r2SCAN meta-GGA gives ordered Cd0.6Hg0.4Se (R3m, No. 160) a volume of 29.1 Å3/atom.
PET-OMAD-S (machine-learned potential) gives Ge2Sn2S3Se (R3m, No. 160) a heat of formation of -0.35 eV/atom.
HSE06+BSE gives MoLuO4Cl (P-1, No. 2) (+2% (001) biaxial strain) (remark: doubtful) an Eb^exc of the direct-exciton ground state of 0.900 eV and a refractive index at 589 nm including excitonic effects of 2.063.
r2SCAN meta-GGA predicts that Be2SnSiP4 (I-4) (+3% biaxial strain in the (001) plane, other dimensions held) (remark: without LO-TO splitting) has a highest phonon wavenumber at q = 0 (without LO–TO splitting) of 539 cm-1.
GFN1-xTB (tight binding) predicts that TiMoSSe3 (P3m1) (-0.8% biaxial strain in the (0001) plane) (remark: doubtful: it relaxed to a cell whose proportions differ from the given one's by over 8%; without LO-TO splitting) has a highest phonon wavenumber at q = 0 (without LO–TO splitting) of 323 cm-1.
HSE06 hybrid DFT predicts that Ni2CuAl (I4/mmm) (+1% biaxial strain in the (001) plane) has a DOS near EF (about ±0.2 eV) of 0.212 states/eV per atom, a mean magnitude of the group velocity on the Fermi surface of 10.22 10⁵ m/s, an E_strain of 1.155 meV/atom and an avg. in-plane stress (+ = tension) of 1.359 GPa.
HSE06 hybrid DFT gives VRbCl6 (C2/m, No. 12) a volume of 31.8 Å3/atom.
r2SCAN meta-GGA predicts that ZrCdAg2Te4 (I-42m, No. 121) has a volume of 34.0 Å3/atom.
HSE06 hybrid DFT gives Zn2AgRu (Fm-3m, No. 225) a frequency of the lowest Γ-point optical mode (negative values denote imaginary frequencies) of 158.7 cm-1.
DFT (PBEsol) predicts that Cd3MgS2Te2 (P3m1, No. 156) has a bulk modulus of 47 GPa.
r2SCAN meta-GGA gives Ga4GeSb2Te (I-42m, No. 121) a reciprocal of the direction-averaged inverse hole effective mass of 0.074 m_0.
r2SCAN meta-GGA gives Li3AgCl4 (R3m) (+1% biaxial strain in the (0001) plane) a theoretical bandgap energy of 3.19 eV.